## magnesium cadmium mercury telluride MgCd2HgTe4 (I-42m), neutral point defect Hg_Mg, calculated in a cell of 40 atoms
DFT-LDA results
calculated max. energy gap near EF: 0.408 eV
calculated HOMO-LUMO gap: 0.408 eV

## osmium tetrachloride (Cmmm)
HSE06+D3(BJ) results
calculated max. energy gap near EF: 2.025 eV
calculated HOMO-LUMO gap: 2.025 eV
maximum local spin moment: 1.270 Bohr magnetons